First-principles data

Q: What does r2SCAN give for an O atom (bonded to 2 In and 2 Zn at 1.94 to 2.36 Å) in underdense amorphous InGaZnO₄ of density 5.53 g/cm³ (defect-free, quenched sample 8) (remark: such values missed their lab check; a learned potential made the glass)?
A: The C_Q (e²qQ/h) of ¹⁷O is 1.23 MHz and the asymmetry ηQ of the quadrupole coupling tensor is 0.51.